Relaxed structures from a DFT study of a Ga dangling bond (backed by three N) near the interface of Si3N4 on the polar faces of GaN

They can include metastable forms and reference structures, such as a clean host or a free molecule. Learned potentials proposed many of the starting structures, and made any amorphous part.

A reaction's end (FGa75H21N146Si50, net moment 1 μB), relaxed in r2SCAN:
293
Lattice="11.4786 0 0 -0.4415 11.4701 0 -0.2932 -0.2245 23.9293" pbc="T T T"
H 7.216 10.312 0.021
N 10.155 1.235 0.445
N 0.028 6.632 0.547
N 9.18 4.407 0.689
N 1.679 0.436 0.842
N 6.987 1.97 0.798
N 3.834 2.717 0.843
N 0.757 3.569 0.841
N 6.13 4.986 0.769
N 2.161 8.86 0.826
N 10.532 9.638 0.777
N 4.298 11.093 0.784
N 3.052 5.779 0.863
N 8.298 7.359 0.923
N 5.258 8.081 0.889
N 7.408 10.408 1.008
Ga 8.733 2.503 1.247
Ga 10.128 7.842 1.341
Ga 9.223 10.975 1.306
Ga 6.522 0.279 1.446
Ga 0.396 1.682 1.357
Ga 5.686 3.177 1.405
Ga 10.946 4.879 1.418
Ga 4.747 6.265 1.41
Ga 1.778 7.032 1.361
Ga 0.834 10.185 1.378
Ga 3.367 0.904 1.451
Ga 2.578 4.089 1.462
Ga 7.842 5.565 1.459
Ga 3.911 9.34 1.487
Ga 6.992 8.618 1.551
N 0.345 1.745 3.335
N 8.787 2.51 3.266
N 10.958 4.837 3.338
N 1.683 7.092 3.346
N 10.096 7.849 3.304
N 9.209 10.941 3.288
N 6.523 0.201 3.398
N 3.464 0.951 3.403
N 5.645 3.266 3.366
N 2.561 4.007 3.405
N 7.866 5.555 3.379
N 4.806 6.321 3.381
N 3.901 9.367 3.406
N 0.805 10.125 3.354
N 6.993 8.616 3.456
Ga 1.671 0.453 3.978
Ga 10.079 1.24 3.981
Ga 7.002 2.001 3.951
Ga 3.892 2.739 4.021
Ga 0.793 3.515 3.99
Ga 9.201 4.272 3.977
Ga 6.093 5.035 4.016
Ga 3.016 5.811 3.977
Ga -0.061 6.607 4.011
Ga 8.342 7.34 4.012
Ga 2.113 8.863 4.01
Ga 10.518 9.649 3.962
Ga 7.445 10.43 3.997
Ga 4.335 11.16 4.048
Ga 5.221 8.086 4.052
N 10.074 1.227 5.946
N 6.992 1.993 5.922
N 0.796 3.518 5.947
N 9.202 4.281 5.928
N 3.011 5.81 5.943
N 10.511 9.648 5.921
N 7.44 10.417 5.949
N 1.673 0.46 5.955
N 3.89 2.749 5.973
N 6.103 5.039 5.958
N -0.078 6.588 5.959
N 8.33 7.35 5.953
N 5.216 8.099 5.986
N 2.12 8.874 5.957
N 4.332 11.162 5.993
Ga 6.551 0.214 6.588
Ga 3.437 0.97 6.604
Ga 0.359 1.74 6.6
Ga 8.745 2.501 6.574
Ga 5.663 3.25 6.585
Ga 2.565 4.03 6.589
Ga 10.965 4.796 6.584
Ga 7.871 5.559 6.56
Ga 4.772 6.305 6.596
Ga 1.701 7.088 6.589
Ga 10.089 7.882 6.597
Ga 6.991 8.63 6.574
Ga 3.882 9.372 6.601
Ga 0.792 10.143 6.593
Ga 9.2 10.911 6.597
N 8.732 2.51 8.525
N 5.655 3.247 8.536
N 10.977 4.798 8.538
N 7.866 5.573 8.496
N 4.773 6.295 8.543
N 1.705 7.09 8.532
N 10.093 7.908 8.547
N 6.982 8.634 8.518
N 3.876 9.358 8.541
N 6.539 0.203 8.55
N 3.434 0.971 8.565
N 0.358 1.741 8.576
N 2.564 4.025 8.552
N 0.793 10.13 8.558
N 9.196 10.907 8.556
Ga 9.188 4.308 9.126
Ga -0.068 6.608 9.137
Ga 8.319 7.36 9.121
Ga 5.221 8.088 9.14
Ga 4.318 11.138 9.148
Ga 1.672 0.427 9.191
Ga 10.044 1.229 9.161
Ga 6.973 1.987 9.192
Ga 3.891 2.765 9.199
Ga 0.82 3.529 9.22
Ga 6.115 5.028 9.157
Ga 3.002 5.806 9.201
Ga 2.119 8.862 9.217
Ga 7.428 10.403 9.193
Ga 10.525 9.682 9.282
N 9.185 4.348 11.049
N 8.331 7.385 11.036
N 10.014 1.246 11.098
N 6.127 5.001 11.102
N 2.993 5.799 11.147
N -0.069 6.638 11.056
N 5.232 8.06 11.075
N 4.27 11.095 11.092
N 1.648 0.398 11.16
N 6.973 1.971 11.158
N 3.892 2.758 11.166
N 0.819 3.528 11.242
N 2.129 8.842 11.176
N 7.41 10.408 11.16
N 10.53 9.747 11.316
Ga 6.459 0.17 11.742
Ga 3.414 0.944 11.654
Ga 0.317 1.7 11.655
Ga 8.751 2.576 11.703
Ga 10.945 4.875 11.657
Ga 7.857 5.632 11.72
Ga 4.785 6.266 11.711
Ga 10.078 7.9 11.735
Ga 6.988 8.599 11.708
Ga 5.668 3.239 11.804
Ga 1.666 7.056 11.818
Ga 3.916 9.288 11.756
Ga 2.603 4.052 11.942
Ga 9.109 11.011 11.892
Ga 0.897 10.1 12.016
H 3.383 1.051 13.354
F 0.082 1.234 13.4
N 6.077 -0.015 13.571
N 8.956 2.949 13.55
N 10.803 5.197 13.587
N 8.085 5.775 13.634
N 4.985 6.143 13.605
N 10 7.815 13.631
N 6.988 8.289 13.596
N 1.407 7.131 13.74
N 4.06 8.71 13.745
N 5.651 3.254 13.843
N 2.981 4.244 13.809
N 9.007 -0.015 13.937
H 4.059 1.42 13.908
H -0.009 4.523 14.002
N 1.564 9.821 13.955
H 6.62 3.511 14.057
Si 9.156 4.571 14.083
H 4.258 9.652 14.119
Si 8.402 7.42 14.154
Si 5.493 7.637 14.201
Si -0.212 6.835 14.269
Si 4.588 4.669 14.357
H 0.46 2.599 14.479
Si 2.389 8.342 14.484
H 9.319 10.966 14.474
Si 5.581 1.333 14.629
Si 6.942 11.17 14.634
Si 8.843 1.707 14.713
N 0.564 3.372 15.14
N 7.258 1.375 15.286
Si 2.192 3.874 15.275
Si 0.903 10.601 15.26
N 1.557 0.792 15.564
N 9.219 4.326 15.747
N 10.679 10.642 15.685
N 10.094 1.827 15.93
N 3.389 2.714 15.881
N 5.702 7.647 15.911
N 8.475 7.854 15.861
N 4.676 0.419 16.006
N -0.379 6.782 16.018
N 6.595 10.168 15.95
N 4.714 4.831 16.095
Si 10.625 3.446 16.17
N 2.818 8.035 16.168
Si -0.091 0.8 16.287
Si 3.049 1.151 16.346
H 9.063 5.113 16.363
N 1.956 5.235 16.396
Si 7.047 8.583 16.453
Si 9.812 7.578 16.902
Si 4.383 7.91 16.911
N 1.294 9.999 16.9
Si 4.561 3.341 16.998
Si 5.279 10.833 16.969
H 6.439 2.055 17.08
Si 3.448 5.382 17.206
Si 0.507 5.739 17.155
Si -0.355 10.188 17.303
N 11.08 4.197 17.614
Si 2.519 9.15 17.615
N 4.262 9.538 17.574
N 5.723 2.368 17.742
H 6.814 6.037 17.844
N 10.308 8.907 17.947
N -0.135 0.304 18.016
N 2.591 1.347 17.977
N 9.402 6.425 18.09
N 4.062 6.683 18.109
N 6.875 0.108 18.199
N 3.508 3.997 18.211
N 7.099 8.755 18.166
H 1.999 0.629 18.365
H 8.771 2.121 18.618
N 0.613 6.734 18.592
Si 7.932 5.981 18.799
Si 7.389 10.346 18.899
Si 2.676 2.735 18.958
N 9.648 2.192 19.13
Si 10.068 3.873 19.054
Si 5.937 1.267 19.166
N 8.359 4.415 19.339
Si 10.371 0.673 19.427
Si 10.572 6.501 19.373
N 2.108 8.838 19.35
N 8.991 10.658 19.521
Si 6.506 8.111 19.729
Si 10.122 9.285 19.652
Si 4.279 6.265 19.832
N 4.985 -0.065 19.962
N 1.294 3.023 19.976
Si 1.609 7.258 19.951
N 10.929 4.968 20.08
N 3.805 2.307 20.153
N 5.434 4.894 20.179
N 2.568 5.849 20.284
N 7.505 6.848 20.255
N 9.907 7.759 20.322
N 4.899 7.91 20.284
N 6.645 9.739 20.33
N 6.405 2.466 20.389
Si 7.12 4.032 20.442
N 2.146 0.31 20.53
Si 1.125 4.647 20.621
N -0.022 9.878 20.613
Si 1.723 10.056 20.596
Si 3.78 0.739 20.804
Si 4.903 3.362 20.773
Si 4.787 9.728 20.811
N 10.992 0.93 21.145
Si 1.133 1.591 21.065
H -0.384 10.691 21.128
Si 8.701 7.364 21.474
H 0.17 8.227 21.53
N 0.708 7.361 21.572
N 3.145 9.868 21.686
Si 7.267 10.085 21.926
N 8.366 0.278 22.15
N 7.366 4.301 22.181
N 0.774 4.826 22.33
N 8.214 8.737 22.329
N 4.522 3.637 22.429
N 9.55 6.021 22.368
N 5.536 10.141 22.415
H 7.562 0.819 22.491
N 4.082 0.936 22.483
Si 9.803 1.256 22.5
N 1.676 2.298 22.548
N 10.12 3.031 22.524
H 5.5 6.124 22.569
Si -0.162 6.234 22.654
Si 8.97 4.394 22.841
Si 5.79 4.726 22.948
Si 0.379 3.349 23.047
Si 4.055 10.824 22.963
Si 3.43 2.404 23.05
H 1.927 8.631 23.733
H 10.164 9.395 23.685
H 7.95 7.289 23.841
H 5.002 7.911 23.798

A reaction's end (FGa75H21N146Si50, net moment 1 μB), relaxed in r2SCAN:
293
Lattice="11.4786 0 0 -0.4415 11.4701 0 -0.2932 -0.2245 23.9293" pbc="T T T"
H 7.235 10.299 0.02
N 10.162 1.23 0.44
N 0.035 6.631 0.538
N 9.182 4.406 0.683
N 1.686 0.433 0.826
N 6.991 1.966 0.782
N 3.838 2.715 0.84
N 0.761 3.566 0.837
N 6.132 4.98 0.764
N 2.167 8.857 0.824
N 10.539 9.635 0.775
N 4.301 11.091 0.782
N 3.058 5.776 0.851
N 8.302 7.356 0.922
N 5.264 8.078 0.887
N 7.415 10.404 1.007
Ga 8.732 2.499 1.257
Ga 10.134 7.841 1.346
Ga 9.232 10.97 1.317
Ga 6.531 0.277 1.45
Ga 0.404 1.677 1.361
Ga 5.694 3.17 1.412
Ga 10.948 4.876 1.422
Ga 4.749 6.262 1.416
Ga 1.787 7.029 1.364
Ga 0.841 10.184 1.382
Ga 3.368 0.901 1.458
Ga 2.583 4.09 1.466
Ga 7.846 5.563 1.462
Ga 3.916 9.336 1.49
Ga 6.996 8.614 1.558
N 0.355 1.741 3.333
N 8.792 2.506 3.266
N 10.965 4.833 3.338
N 1.692 7.089 3.344
N 10.104 7.847 3.304
N 9.218 10.939 3.291
N 6.531 0.199 3.397
N 3.472 0.949 3.402
N 5.653 3.261 3.366
N 2.568 4.004 3.405
N 7.872 5.551 3.378
N 4.812 6.317 3.381
N 3.909 9.364 3.406
N 0.814 10.124 3.353
N 6.999 8.613 3.459
Ga 1.679 0.45 3.986
Ga 10.088 1.238 3.986
Ga 7.01 1.997 3.962
Ga 3.9 2.736 4.025
Ga 0.8 3.51 3.996
Ga 9.208 4.269 3.981
Ga 6.1 5.031 4.02
Ga 3.022 5.808 3.984
Ga -0.053 6.603 4.011
Ga 8.35 7.337 4.014
Ga 2.121 8.861 4.016
Ga 10.529 9.646 3.969
Ga 7.454 10.428 4.003
Ga 5.227 8.083 4.056
Ga 4.343 11.156 4.051
N 7.002 1.988 5.93
N 9.212 4.277 5.931
N 3.021 5.806 5.947
N 10.526 9.646 5.928
N 1.686 0.458 5.958
N 10.089 1.225 5.951
N 3.901 2.745 5.974
N 0.807 3.512 5.953
N 6.112 5.034 5.962
N -0.066 6.583 5.957
N 8.34 7.345 5.955
N 5.224 8.095 5.99
N 2.131 8.873 5.964
N 7.449 10.414 5.954
N 4.343 11.158 5.994
Ga 6.558 0.209 6.595
Ga 3.448 0.966 6.609
Ga 0.376 1.732 6.614
Ga 8.758 2.496 6.576
Ga 5.671 3.246 6.591
Ga 2.576 4.025 6.594
Ga 10.976 4.792 6.584
Ga 7.882 5.555 6.562
Ga 4.782 6.301 6.599
Ga 1.71 7.086 6.59
Ga 10.1 7.876 6.593
Ga 7.002 8.625 6.574
Ga 3.893 9.371 6.608
Ga 0.807 10.147 6.606
Ga 9.212 10.909 6.597
N 8.748 2.505 8.532
N 5.663 3.241 8.547
N 10.987 4.797 8.542
N 7.875 5.569 8.503
N 4.785 6.291 8.55
N 1.716 7.088 8.536
N 10.105 7.902 8.545
N 6.993 8.627 8.521
N 6.546 0.196 8.561
N 3.453 0.969 8.568
N 0.384 1.73 8.601
N 2.578 4.022 8.558
N 3.89 9.358 8.553
N 0.816 10.142 8.581
N 9.208 10.906 8.56
Ga 9.2 4.304 9.123
Ga -0.057 6.607 9.134
Ga 8.332 7.357 9.118
Ga 5.233 8.084 9.139
Ga 1.718 0.433 9.241
Ga 10.065 1.226 9.16
Ga 6.988 1.98 9.185
Ga 3.896 2.752 9.21
Ga 0.831 3.529 9.215
Ga 6.126 5.021 9.154
Ga 3.012 5.803 9.197
Ga 2.133 8.857 9.216
Ga 7.439 10.397 9.183
Ga 4.321 11.142 9.17
Ga 10.542 9.676 9.265
N 8.343 7.379 11.04
N 10.043 1.244 11.114
N 9.194 4.344 11.054
N 6.14 4.989 11.113
N -0.059 6.637 11.061
N 5.245 8.048 11.083
N 4.277 11.095 11.114
N 1.73 0.421 11.243
N 6.992 1.961 11.163
N 3.895 2.758 11.175
N 0.826 3.534 11.249
N 3.003 5.799 11.151
N 2.144 8.832 11.184
N 7.427 10.396 11.159
N 10.552 9.742 11.307
Ga 0.352 1.702 11.633
Ga 10.951 4.876 11.648
Ga 6.476 0.154 11.714
Ga 8.767 2.572 11.694
Ga 7.868 5.628 11.713
Ga 4.796 6.253 11.702
Ga 10.09 7.902 11.726
Ga 6.999 8.59 11.702
Ga 3.93 9.283 11.743
Ga 3.497 0.965 11.849
Ga 5.669 3.223 11.766
Ga 1.675 7.051 11.815
Ga 2.608 4.052 11.922
Ga 9.131 10.995 11.855
Ga 0.912 10.102 11.983
F 0.152 1.31 13.436
H 3.746 1.118 13.453
N 6.091 -0.013 13.553
N 8.952 2.952 13.555
N 10.793 5.205 13.592
N 8.084 5.781 13.636
N 5.004 6.098 13.607
N 10.003 7.827 13.633
N 6.984 8.283 13.601
N 1.409 7.115 13.75
N 2.944 4.254 13.812
N 4.06 8.671 13.756
N 9.007 -0.002 13.945
N 5.571 3.131 13.875
H -0.006 4.551 13.996
N 1.569 9.797 13.979
H 6.543 3.383 14.094
Si 9.148 4.575 14.083
Si 8.406 7.423 14.149
H 4.265 9.612 14.128
Si 5.499 7.603 14.197
Si -0.216 6.84 14.267
H 0.353 2.723 14.413
Si 4.552 4.643 14.354
Si 2.396 8.318 14.488
H 9.311 10.961 14.457
H 1.526 1.245 14.606
Si 5.6 1.327 14.57
Si 6.949 11.164 14.623
Si 8.82 1.708 14.701
N 0.541 3.378 15.172
N 7.245 1.371 15.281
Si 2.167 3.904 15.279
Si 0.886 10.519 15.279
N 1.576 0.777 15.507
N 10.686 10.637 15.725
N 9.197 4.334 15.753
N 4.682 0.433 15.93
N 10.056 1.839 15.939
N 3.351 2.711 15.865
N 5.698 7.637 15.913
N 8.479 7.86 15.863
N 6.597 10.164 15.937
N -0.38 6.793 16.022
N 4.695 4.821 16.088
Si 10.597 3.464 16.189
N 2.798 8.046 16.191
Si -0.202 0.783 16.343
Si 3.114 1.147 16.35
H 9.039 5.129 16.359
N 1.947 5.245 16.406
Si 7.045 8.576 16.448
Si 9.812 7.585 16.906
Si 4.382 7.914 16.91
N 1.331 10.095 16.929
Si 5.3 10.845 16.941
Si 4.539 3.339 16.985
H 6.419 2.053 17.062
Si 3.442 5.387 17.211
Si 0.496 5.75 17.162
Si -0.329 10.198 17.355
N 4.266 9.563 17.546
N 11.07 4.204 17.624
Si 2.534 9.166 17.621
N 5.692 2.35 17.72
H 6.819 6.042 17.837
N 2.59 1.329 17.949
N -0.145 0.322 18.031
N 10.332 8.91 17.961
N 9.403 6.436 18.097
N 4.066 6.687 18.108
N 6.868 0.116 18.184
N 3.49 3.991 18.198
N 7.096 8.761 18.161
H 2.148 0.563 18.431
N 0.61 6.74 18.596
H 8.733 2.133 18.678
Si 7.931 5.987 18.799
Si 2.672 2.727 18.95
Si 7.38 10.351 18.893
N 9.64 2.199 19.133
Si 10.059 3.882 19.065
Si 5.918 1.269 19.16
N 8.356 4.42 19.336
N 2.107 8.846 19.339
Si 10.572 6.506 19.384
Si 10.354 0.686 19.463
N 8.987 10.665 19.512
Si 6.507 8.118 19.73
Si 10.114 9.287 19.668
Si 4.283 6.267 19.835
N 4.978 -0.072 19.948
N 1.296 3.019 19.966
Si 1.61 7.258 19.95
N 3.819 2.29 20.12
N 10.931 4.97 20.082
N 5.43 4.892 20.161
N 2.571 5.851 20.275
N 7.502 6.852 20.253
N 9.901 7.763 20.329
N 4.898 7.916 20.277
N 6.644 9.747 20.324
N 6.406 2.468 20.369
Si 7.118 4.034 20.443
N 2.146 0.312 20.51
Si 1.126 4.646 20.623
N -0.022 9.885 20.608
Si 1.724 10.056 20.598
Si 3.781 0.732 20.805
Si 4.899 3.361 20.76
Si 4.785 9.731 20.812
N 10.994 0.928 21.147
Si 1.133 1.592 21.065
H -0.381 10.697 21.129
Si 8.696 7.362 21.483
H 0.171 8.224 21.526
N 0.711 7.36 21.56
N 3.142 9.873 21.679
Si 7.263 10.093 21.927
N 8.364 0.285 22.143
N 7.365 4.3 22.174
N 0.776 4.824 22.325
N 8.209 8.744 22.318
N 4.518 3.633 22.413
N 9.55 6.02 22.362
N 5.531 10.146 22.405
H 7.564 0.822 22.503
N 4.082 0.936 22.475
Si 9.803 1.255 22.523
N 1.68 2.3 22.538
N 10.123 3.031 22.517
H 5.494 6.112 22.557
Si -0.159 6.233 22.659
Si 8.97 4.391 22.843
Si 0.381 3.348 23.05
Si 5.788 4.719 22.951
Si 4.054 10.826 22.97
Si 3.431 2.403 23.054
H 1.933 8.629 23.732
H 10.175 9.397 23.684
H 7.951 7.282 23.841
H 5.007 7.904 23.796

A reaction's end (FGa75H21N146Si50, net moment 1 μB), relaxed in r2SCAN:
293
Lattice="11.4786 0 0 -0.4415 11.4701 0 -0.2932 -0.2245 23.9293" pbc="T T T"
H 7.248 10.312 0.023
N 10.16 1.23 0.452
N 0.032 6.628 0.544
N 9.181 4.402 0.689
N 1.687 0.435 0.842
N 6.994 1.967 0.795
N 3.839 2.714 0.84
N 0.761 3.566 0.839
N 6.132 4.982 0.76
N 2.169 8.86 0.826
N 10.54 9.638 0.78
N 4.304 11.093 0.785
N 3.059 5.779 0.859
N 8.304 7.358 0.925
N 5.266 8.082 0.889
N 7.419 10.407 1.013
Ga 8.738 2.5 1.254
Ga 10.135 7.842 1.344
Ga 9.234 10.973 1.319
Ga 6.53 0.277 1.447
Ga 0.404 1.68 1.361
Ga 5.693 3.174 1.405
Ga 10.95 4.876 1.417
Ga 4.754 6.265 1.407
Ga 1.785 7.032 1.358
Ga 0.843 10.185 1.383
Ga 3.374 0.903 1.455
Ga 2.584 4.089 1.46
Ga 7.845 5.563 1.456
Ga 3.919 9.339 1.49
Ga 6.999 8.618 1.556
N 0.359 1.748 3.337
N 8.799 2.51 3.269
N 10.97 4.84 3.337
N 1.697 7.098 3.343
N 10.108 7.854 3.306
N 9.224 10.945 3.297
N 6.537 0.204 3.4
N 3.478 0.954 3.404
N 5.659 3.268 3.365
N 2.574 4.011 3.404
N 7.877 5.557 3.376
N 4.819 6.325 3.378
N 3.914 9.37 3.409
N 0.818 10.13 3.357
N 7.005 8.62 3.46
Ga 1.685 0.457 3.984
Ga 10.095 1.244 3.989
Ga 7.016 2.003 3.958
Ga 3.906 2.742 4.021
Ga 0.807 3.518 3.993
Ga 9.212 4.275 3.977
Ga 6.105 5.038 4.016
Ga 3.029 5.817 3.975
Ga -0.047 6.612 4.008
Ga 8.354 7.343 4.011
Ga 2.126 8.869 4.016
Ga 10.534 9.654 3.972
Ga 7.46 10.434 4.004
Ga 5.233 8.091 4.055
Ga 4.349 11.163 4.053
N 7.014 1.998 5.929
N 0.816 3.525 5.949
N 9.217 4.286 5.927
N 3.03 5.822 5.939
N 10.534 9.659 5.93
N 1.694 0.469 5.957
N 10.099 1.236 5.954
N 3.911 2.755 5.97
N 6.12 5.045 5.958
N -0.059 6.598 5.953
N 8.347 7.355 5.952
N 5.234 8.108 5.989
N 2.137 8.887 5.963
N 7.461 10.426 5.955
N 4.351 11.169 5.995
Ga 6.567 0.219 6.598
Ga 3.456 0.978 6.611
Ga 0.386 1.745 6.614
Ga 8.768 2.505 6.582
Ga 5.681 3.256 6.589
Ga 2.59 4.041 6.583
Ga 10.981 4.807 6.575
Ga 7.889 5.566 6.56
Ga 4.791 6.314 6.597
Ga 1.719 7.1 6.589
Ga 10.107 7.889 6.593
Ga 7.01 8.637 6.576
Ga 3.9 9.382 6.611
Ga 0.815 10.161 6.612
Ga 9.222 10.923 6.606
N 8.767 2.513 8.537
N 5.679 3.252 8.54
N 2.598 4.044 8.54
N 10.991 4.818 8.525
N 7.887 5.58 8.498
N 4.8 6.308 8.544
N 1.726 7.108 8.532
N 10.112 7.917 8.537
N 7.006 8.645 8.52
N 6.559 0.208 8.559
N 3.462 0.985 8.564
N 0.4 1.753 8.593
N 3.899 9.372 8.55
N 0.825 10.162 8.579
N 9.224 10.927 8.566
Ga 9.211 4.317 9.126
Ga -0.047 6.624 9.132
Ga 8.341 7.369 9.12
Ga 5.244 8.102 9.144
Ga 10.093 1.244 9.185
Ga 7.001 1.992 9.189
Ga 3.908 2.769 9.207
Ga 0.847 3.56 9.187
Ga 6.137 5.034 9.156
Ga 3.026 5.825 9.195
Ga 2.141 8.879 9.229
Ga 7.456 10.413 9.193
Ga 4.33 11.156 9.173
Ga 1.726 0.454 9.253
Ga 10.553 9.687 9.275
N 8.349 7.388 11.035
N 10.092 1.271 11.141
N 9.206 4.353 11.052
N 6.151 5 11.106
N 3.021 5.834 11.14
N -0.051 6.662 11.051
N 5.257 8.07 11.08
N 4.29 11.11 11.108
N 1.739 0.454 11.235
N 7.005 1.973 11.159
N 3.906 2.78 11.162
N 0.857 3.619 11.181
N 2.149 8.861 11.187
N 7.451 10.415 11.163
N 10.56 9.738 11.275
Ga 10.959 4.908 11.646
Ga 6.489 0.166 11.724
Ga 0.41 1.82 11.692
Ga 8.783 2.578 11.704
Ga 7.877 5.637 11.719
Ga 4.812 6.273 11.706
Ga 10.096 7.914 11.726
Ga 7.011 8.606 11.71
Ga 3.506 0.984 11.847
Ga 5.679 3.233 11.775
Ga 1.682 7.076 11.819
Ga 3.937 9.3 11.761
Ga 2.628 4.088 11.914
Ga 9.167 11.01 11.875
Ga 0.911 10.129 12.029
F 0.001 -0.04 13.392
H 0.311 0.982 13.386
H 3.761 1.136 13.437
N 6.07 -0.01 13.548
N 8.954 2.936 13.561
N 10.796 5.201 13.582
N 8.09 5.776 13.637
N 5.016 6.099 13.602
N 10.005 7.824 13.627
N 6.989 8.278 13.598
N 1.411 7.111 13.744
N 2.949 4.269 13.793
N 4.067 8.672 13.753
N 5.568 3.135 13.858
N 8.965 -0.018 13.955
H -0.01 4.534 13.993
N 1.577 9.785 13.995
H 6.538 3.372 14.097
Si 9.155 4.567 14.084
H 4.263 9.609 14.139
Si 8.41 7.422 14.155
Si 5.502 7.604 14.2
Si -0.212 6.837 14.267
H 0.446 2.643 14.432
Si 4.554 4.645 14.352
Si 2.393 8.32 14.496
H 9.253 10.941 14.489
Si 5.553 1.32 14.573
Si 6.915 11.168 14.63
Si 8.801 1.698 14.726
N 0.541 3.381 15.131
N 7.213 1.374 15.286
Si 2.168 3.886 15.257
Si 0.855 10.559 15.271
N 1.473 0.78 15.517
N 9.206 4.314 15.749
N 3.348 2.705 15.838
N 10.644 10.584 15.769
N 4.625 0.428 15.909
N 10.081 1.807 15.916
N 5.699 7.627 15.913
N 8.475 7.861 15.863
N 6.563 10.158 15.933
N -0.388 6.782 16.02
N 4.694 4.804 16.084
Si 10.609 3.431 16.169
N 2.807 8.014 16.184
Si -0.144 0.755 16.326
Si 2.985 1.145 16.282
H 9.056 5.101 16.366
N 1.943 5.23 16.391
Si 7.037 8.577 16.448
Si 9.809 7.581 16.911
Si 4.379 7.9 16.91
N 1.305 10.024 16.925
Si 5.252 10.844 16.927
Si 4.518 3.31 16.976
H 6.403 2.034 17.061
Si 3.438 5.37 17.201
Si 0.495 5.732 17.154
Si -0.339 10.171 17.366
N 4.251 9.547 17.549
N 11.071 4.181 17.61
Si 2.517 9.143 17.617
N 5.677 2.333 17.719
H 6.809 6.029 17.838
N 2.579 1.331 17.934
N 10.322 8.883 17.987
N -0.139 0.299 18.054
N 9.396 6.417 18.091
N 4.063 6.668 18.106
N 6.848 0.1 18.179
N 3.481 3.976 18.193
N 7.089 8.75 18.16
H 2.036 0.591 18.353
N 0.608 6.717 18.595
H 8.719 2.116 18.701
Si 7.925 5.972 18.795
Si 2.659 2.709 18.939
Si 7.367 10.342 18.89
N 9.635 2.183 19.139
Si 10.057 3.862 19.052
Si 5.906 1.253 19.152
N 8.35 4.404 19.333
Si 10.564 6.491 19.377
N 2.103 8.826 19.352
Si 10.353 0.664 19.451
N 8.971 10.649 19.528
Si 6.499 8.105 19.725
Si 10.103 9.271 19.678
Si 4.275 6.253 19.829
Si 1.605 7.242 19.95
N 4.969 -0.085 19.957
N 1.287 3.004 19.971
N 3.802 2.283 20.125
N 10.921 4.953 20.077
N 5.426 4.88 20.167
N 2.565 5.834 20.279
N 7.495 6.839 20.25
N 9.898 7.741 20.338
N 4.891 7.901 20.278
N 6.631 9.734 20.325
N 6.395 2.453 20.369
Si 7.111 4.017 20.436
N 2.136 0.298 20.519
Si 1.118 4.631 20.616
N -0.033 9.866 20.629
Si 1.714 10.041 20.6
Si 3.769 0.724 20.8
Si 4.891 3.348 20.756
Si 4.776 9.717 20.811
Si 1.125 1.578 21.064
H -0.387 10.683 21.143
N 10.985 0.915 21.158
Si 8.687 7.346 21.48
H 0.17 8.215 21.53
N 0.707 7.347 21.569
N 3.135 9.858 21.69
Si 7.256 10.076 21.923
N 8.361 0.267 22.16
N 7.361 4.285 22.174
N 0.769 4.814 22.325
N 8.199 8.725 22.326
N 4.515 3.624 22.414
N 9.543 6.007 22.371
N 5.527 10.132 22.413
H 7.56 0.805 22.514
N 4.075 0.927 22.476
Si 9.799 1.245 22.513
N 1.673 2.288 22.544
N 10.117 3.02 22.527
H 5.494 6.11 22.557
Si -0.165 6.223 22.652
Si 8.966 4.38 22.84
Si 5.785 4.713 22.939
Si 3.427 2.396 23.048
Si 0.377 3.339 23.047
Si 4.05 10.817 22.965
H 1.936 8.636 23.734
H 10.176 9.399 23.688
H 7.956 7.293 23.844
H 5.012 7.916 23.799
